{"formula": "hafnium dioxide (HfO₂)", "sg": "Pca2₁, No. 29", "case": "scandium dopant on a hafnium site paired with an oxygen-site vacancy, charge +2, spin 1/2, on the O site with 3 Hf at a mean 2.10 Å, about C1 symmetry, nucleus: O with 2 Hf at 2.15 to 2.24 Å and 1 Sc at 2.26 Å, with the most spin", "xc": "HSE06", "remark": "the electron may be partly the host's own", "¹⁷O hyperfine coupling (A_xx + A_yy + A_zz)/3 [MHz]": -48.6, "electron–nuclear dipolar coupling constant T for ¹⁷O (A∥ = A_iso + 2T) [MHz]": -121, "electric quadrupole interaction constant eQV_zz/h of O-17 [MHz]": -13.5, "nuclear quadrupole coupling asymmetry η": 0.08, "local spin population from Voronoi analysis [electrons]": 0.803, "integrated s spin density inside the atomic PAW sphere [electrons]": 0.012}
{"formula": "anatase titania", "case": "nickel dopant on a titanium site, charge -2, spin 1, about D2d symmetry, nucleus: O with 2 Ti at 1.83 to 1.91 Å and 1 Ni at 2.01 Å, 2.01 Å from the atom with the most spin, mean of 4 alike", "xc": "PBEsol on HSE06 geometries", "¹⁷O hyperfine coupling (A_xx + A_yy + A_zz)/3 [MHz]": -25.1, "electron–nuclear dipolar coupling constant T for ¹⁷O (A∥ = A_iso + 2T) [MHz]": -4.23, "electric quadrupole interaction constant eQV_zz/h of O-17 [MHz]": -1.74, "local spin population from Voronoi analysis [electrons]": 0.049}
{"formula": "m-zirconium oxide", "case": "carbon dopant on an oxygen site paired with a germanium dopant on a zirconium site, charge +1, spin 1/2, on the O site with 4 Zr at a mean 2.21 Å, about C1 symmetry, nucleus: O with 3 Zr at 2.01 to 2.16 Å, 3.11 Å from the atom with the most spin", "xc": "DD-PBE0 on HSE06 geometries", "remark": "this charge is never the stable one", "¹⁷O hyperfine coupling (A_xx + A_yy + A_zz)/3 [MHz]": -3.53, "electron–nuclear dipolar coupling constant T for ¹⁷O (A∥ = A_iso + 2T) [MHz]": -2.28, "local spin population from Voronoi analysis [electrons]": 0.016}
{"formula": "rutile germanium oxide", "sg": "P4₂/mnm, No. 136", "case": "rhodium dopant on a germanium site, charge +1, spin 1, about D2h symmetry, nucleus: O with 2 Ge at 1.89 to 1.95 Å and 1 Rh at 1.91 Å, 1.91 Å from the atom with the most spin, mean of 4 alike", "xc": "PBEsol on HSE06 geometries", "¹⁷O hyperfine coupling (A_xx + A_yy + A_zz)/3 [MHz]": -4.01, "electron–nuclear dipolar coupling constant T for ¹⁷O (A∥ = A_iso + 2T) [MHz]": -13.4, "electric quadrupole interaction constant eQV_zz/h of O-17 [MHz]": 5.24, "local spin population from Voronoi analysis [electrons]": 0.163}
{"formula": "alpha-aluminium oxide", "sg": "R3̄c, No. 167", "case": "lanthanum dopant on an aluminum site paired with a silicon dopant on an aluminum site, charge 0, spin 1/2, about C1 symmetry, nucleus: O with 1 Si at 1.71 Å, 2 Al at 1.83 to 1.93 Å and 1 La at 2.55 Å, 1.71 Å from the atom with the most spin", "xc": "PBEsol on HSE06 geometries", "remark": "this charge is never the stable one", "¹⁷O hyperfine coupling (A_xx + A_yy + A_zz)/3 [MHz]": -118, "electron–nuclear dipolar coupling constant T for ¹⁷O (A∥ = A_iso + 2T) [MHz]": -11.6, "local spin population from Voronoi analysis [electrons]": 0.082}
{"formula": "bixbyite indium sesquioxide", "sg": "Ia3̄, No. 206", "case": "osmium dopant on an indium site, charge +1, spin 1, on the In site with 6 O at a mean 2.18 Å, about Ci symmetry, nucleus: O with 1 Os at 1.99 Å and 3 In at 2.22 to 2.29 Å, 1.99 Å from the atom with the most spin, mean of 2 alike", "xc": "PBEsol on HSE06 geometries", "¹⁷O hyperfine coupling (A_xx + A_yy + A_zz)/3 [MHz]": 0.44, "electron–nuclear dipolar coupling constant T for ¹⁷O (A∥ = A_iso + 2T) [MHz]": 4.54, "electric quadrupole interaction constant eQV_zz/h of O-17 [MHz]": -2.52, "local spin population from Voronoi analysis [electrons]": 0.125}
{"formula": "beta-gallia", "sg": "C2/m, No. 12", "case": "calcium dopant on a gallium site paired with hydrogen at an interstitial site, charge +1, spin 1/2, on the Ga site with 6 O at a mean 2.00 Å, about C1 symmetry, nucleus: O with 2 Ga at 1.90 to 2.07 Å and 1 Ca at 2.31 Å, with the most spin", "xc": "DD-PBE0 on HSE06 geometries", "¹⁷O hyperfine coupling (A_xx + A_yy + A_zz)/3 [MHz]": -57.1, "electron–nuclear dipolar coupling constant T for ¹⁷O (A∥ = A_iso + 2T) [MHz]": -127, "electric quadrupole interaction constant eQV_zz/h of O-17 [MHz]": -14.3, "local spin population from Voronoi analysis [electrons]": 0.861}
{"formula": "IGZO (InGaZnO₄)", "sg": "P2/m, No. 10", "case": "technetium dopant on a gallium site, Ga and Zn ordered in rows, charge 0, spin 2, about Cs symmetry, nucleus: O with 2 Zn at 1.94 to 1.95 Å, 1 Ga at 2.02 Å and 1 Tc at 2.20 Å, 2.2 Å from the atom with the most spin", "xc": "r2SCAN on HSE06 geometries", "remark": "in a test radical the isotropic part was over 25% off the all-electron value", "¹⁷O hyperfine coupling (A_xx + A_yy + A_zz)/3 [MHz]": -26.2, "electron–nuclear dipolar coupling constant T for ¹⁷O (A∥ = A_iso + 2T) [MHz]": -2.65}
{"formula": "zinc(II) oxide (ZnO)", "case": "silver dopant on a zinc site paired with a fluorine dopant on an oxygen site, charge +1, spin 1/2, about Cs symmetry, nucleus: O with 3 Zn at 1.94 to 1.99 Å and 1 Ag at 2.05 Å, 2.05 Å from the atom with the most spin, mean of 2 alike", "xc": "DD-PBE0 on HSE06 geometries", "¹⁷O hyperfine coupling (A_xx + A_yy + A_zz)/3 [MHz]": -18.3, "electron–nuclear dipolar coupling constant T for ¹⁷O (A∥ = A_iso + 2T) [MHz]": -23.3, "electric quadrupole interaction constant eQV_zz/h of O-17 [MHz]": -2.05, "local spin population from Voronoi analysis [electrons]": 0.137}
{"formula": "magnesia (MgO)", "case": "manganese dopant on a magnesium site, charge 0, spin 5/2, about Oh symmetry, nucleus: O with 5 Mg at 2.06 to 2.11 Å and 1 Mn at 2.16 Å, 2.16 Å from the atom with the most spin, mean of 6 alike", "xc": "HSE06", "¹⁷O hyperfine coupling (A_xx + A_yy + A_zz)/3 [MHz]": -8.30, "electron–nuclear dipolar coupling constant T for ¹⁷O (A∥ = A_iso + 2T) [MHz]": -1.16, "electric quadrupole interaction constant eQV_zz/h of O-17 [MHz]": -0.29, "nuclear quadrupole coupling asymmetry η": 0.00, "local spin population from Voronoi analysis [electrons]": 0.062, "integrated s spin density inside the atomic PAW sphere [electrons]": 0.005}
{"formula": "HZO (HfZrO₄)", "sg": "Pc, No. 7", "case": "gallium dopant on a hafnium site paired with a nitrogen dopant on an oxygen site, polar orthorhombic phase, Hf and Zr in alternate (001) planes, charge +3, spin 1/2, on the O site with 1 Hf and 2 Zr at a mean 2.11 Å, about C1 symmetry, nucleus: O with 2 Zr at 2.05 to 2.17 Å and 1 Hf at 2.12 Å, 3.92 Å from the atom with the most spin", "xc": "PBEsol on HSE06 geometries", "¹⁷O hyperfine coupling (A_xx + A_yy + A_zz)/3 [MHz]": -1.85, "electron–nuclear dipolar coupling constant T for ¹⁷O (A∥ = A_iso + 2T) [MHz]": -1.23, "electric quadrupole interaction constant eQV_zz/h of O-17 [MHz]": 1.86, "local spin population from Voronoi analysis [electrons]": 0.007}
{"formula": "hafnon (hafnium orthosilicate)", "case": "fluorine dopant on an oxygen site paired with a fluorine dopant on an oxygen site, charge +1, spin 1/2, about C2 symmetry, nucleus: O with 1 Si at 1.63 Å and 2 Hf at 2.13 to 2.31 Å, 3.22 Å from the atom with the most spin, mean of 2 alike", "xc": "HSE06", "remark": "this charge is never the stable one", "¹⁷O hyperfine coupling (A_xx + A_yy + A_zz)/3 [MHz]": -5.39, "electron–nuclear dipolar coupling constant T for ¹⁷O (A∥ = A_iso + 2T) [MHz]": -1.27, "local spin population from Voronoi analysis [electrons]": 0.014, "integrated s spin density inside the atomic PAW sphere [electrons]": 0.001, "PAW-sphere p spin population of the atom [electrons]": 0.004}